At the HSE level, near-interface oxygen vacancy in a-Al$_2$O$_3$/a-InGa$_3$Zn$_2$O$_8$ (at a depth of 4.0 Å in amorphous InGa$_3$Zn$_2$O$_8$ from interface 1, with 2 Ga and 1 In nearest neighbors) (remark: one site in one model; a metastable level; the glass itself may hold the carrier; this method missed its lab check; includes rebonding) shows a vertical level above valence band of amorphous InGa3Zn2O8 (charge +1 to 0) of 3.35 eV, a relaxation energy after the vertical transition (charge +1 to 0) of 1.20 eV, a vertical level above valence band of amorphous InGa3Zn2O8 (charge 0 to +1) of 0.62 eV, a relaxation energy after the vertical transition (charge 0 to +1) of 1.52 eV and a mass-weighted displacement ΔQ between the charge states (+1/0) of 8.4 amu^½ Å. At the r2SCAN-D4//ωB97X-D3(BJ) level, the gas-phase dissociation TaF4(OSiMe3) → TaF3(OSiMe3) + F (remark: not checked against measurements) shows a bond dissociation energy at 0 K of 6.20 eV. According to HSE06 on r2SCAN geometries, an In atom (bonded to 6 O; to 7 O without the defect; 3.45 Å from the defect) at an O vacancy (charge 0; the missing O was bonded to 2 In and 2 Zn; nearest metals In at 2.1 Å, Zn at 2.1 Å, Zn at 2.6 Å, In at 3.2 Å and In at 3.5 Å) in amorphous In-Ga-Zn oxide (In:Ga:Zn = 4:2:3) (remark: such values missed their lab check, which had only other elements; a learned potential made the glass; it may ionize in a larger cell; includes a lasting rearrangement of the glass) has a quadrupole coupling C_Q of ¹¹⁵In of 141 MHz. At the ωB97M-V without VV10//ωB97X-D3(BJ) level, gaseous FeF3 (name: iron trifluoride) (remark: not checked against measurements) shows a mean static electronic polarizability of 4.31 Å³.